Simulation summary

According to HSE06-D3(BJ)//r2SCAN+rVV10 with a ωB97M-V cluster correction, the etch step H2O2(g) → H2O (near the surface, with no covalent bond to it) + O (on its neighbour Si and the site's own Ge), with the surface's Si-Ge (the named bond) parted (the first reaction of H2O2 near the Ge-Si dimer bond of (*Ge)2(*SiH)GeH) on Si0.5Ge0.5(100)-(2×1) with its dimer atoms each bearing one H (1.22 nm² supercell) (remark: not checked against measurements; one random arrangement of the alloy) has an adsorption energy before reaction (negative if bound) of -0.24 eV and a reaction energy (from the separated reactants to the product) of -4.83 eV. According to RPBE//r2SCAN+rVV10, the reaction O-H* + SiMe3(NEt2) → O-SiMe3* + HNEt2 (first ligand exchange) on OH-terminated amorphous SiO2 (4.1 OH/nm²) (1.45 nm² supercell) (remark: not checked against measurements; one patch of a glass that a learned potential made; the reference surface relaxed to a lower form) has an adsorption energy before reaction (negative if bound) of 0.11 eV, a reaction energy (from the separated reactants to the separated products) of -0.86 eV, a reaction energy (from the separated reactants to the separated products, at the best site found) of -0.72 eV, a reaction energy (from the separated reactants to the adsorbed products, before desorption) of -0.34 eV and a desorption energy of the gaseous product of -0.52 eV.